{"formula": "threefold-coordinated Si with two O and one Ge neighbours near the SiO₂/Ge(001) interface", "case": "1.1 Å into the amorphous SiO2 from interface 2, total charge 0, reaction: Si• + H2 → Si-H + H", "xc": "RPBE", "remark": "one path at one site in one model; the bonds that change differ from those named; the released atom ends up bonded, not free; an end point may not be fully relaxed; the same calculation in HSE06 missed its lab check", "apparent reaction barrier measured from the isolated neutral dangling bond and gaseous H₂ [eV]": 1.44, "final-state energy, EFS, with the bare neutral dangling bond and H₂ in the gas phase as the energy zero [eV]": 0.03}